## ZrSn₃S₄Se₄ in C2/m, Te_S (next to 2 Sn and 1 Zr), 1 in every 8 substituted
GGA-PBEsol results
D(E) averaged from about 0.4 eV below to about 0.4 eV above EF: 0.212 states/eV per atom

## KNO₂(0 1 0) in P2₁/c, 14.3 Å thick film
r²SCAN results
theoretical electronic band gap: 2.68 eV

## Ga₃NAsSb in Imm2
GGA-PBEsol results
mean atomic volume: 19.9 Å^3/atom

## MgAg₃Zn₃(10-10) in P6₃/m, 13.0 Å thick film
optPBE-vdW results
remark: doubtful: it includes the strain energy of another functional's geometry
surface energy per unit area: 0.91 J/m²

## Ba8Mg in I4/mmm, neutral Ba vacancy (next to 13 Ba and 1 Mg), 27-atom cell, Mg-rich
PET-OMat-S (machine-learned potential) results
defect formation enthalpy ΔHf: 0.61 eV

## Ba₃Y₂O₆(1 0 1) in I4/mmm, 12.8 Å thick film
MACE-MPA-0 (machine-learned potential) results
surface energy per unit area: 0.53 J/m²

## V₆W₅Mo in Immm
GGA-PBEsol results
formation enthalpy: -0.09 eV per atom

## NbCoGe in P63mc, (11-20) surface, 6.0 Å film
r²SCAN results
surface energy per unit area: 2.37 J/m²

## Au4InSnSb2 in I4/mmm, Ag substituting for Au (next to 2 In, 2 Sb and 2 Sn), 1 in 16
GGA-PBEsol results
D(E) averaged from about 0.4 eV below to about 0.4 eV above EF: 0.473 states/eV per atom

## CoSeS(0 0 1) in P2₁3, 5.6 Å thick film
v2-sregTM results
maximum local spin moment: 0.995 Bohr magnetons

## ScNi2B2C in I4/mmm
r2SCAN+rVV10 results
formation enthalpy: -0.56 eV per atom

## CdHg₂SeTe₂(1 0 0) in Imm2, 11.3 Å thick film
vdW-DF3-opt1 results
ionization potential (IP): 5.18 eV

## Ge₂Si₅C(0 1 0) in Cm, 3.7 Å thick film
r²SCAN results
electron affinity (EA): 4.59 eV

## TaCrAlC(10-10) in P6₃mc, 7.7 Å thick film
HSE results
theoretical electronic band gap: 0.00 eV

## 2H-AlP(11-20), 3.9 Å thick film
r²SCAN results
electron affinity (EA): 3.63 eV

## ZrTi₂SiO₈(1 0 0) in Cmmm, 9.5 Å thick film
N12 results
remark: doubtful: it includes the strain energy of another functional's geometry
surface energy per unit area: 0.91 J/m²